Calculated properties

Formula, Symmetry, System, Method, "Seebeck coefficient (1e+18 cm⁻³ doping, 900 K) [uV/K]", "Seebeck coefficient (1e+19 cm⁻³ doping, 900 K) [uV/K]", "Seebeck coefficient (1e+20 cm⁻³ doping, 900 K) [uV/K]"
β-copper(I) iodide, P-3m1, electrons as charge carriers, HSE06 with spin–orbit coupling, -465, -272, -118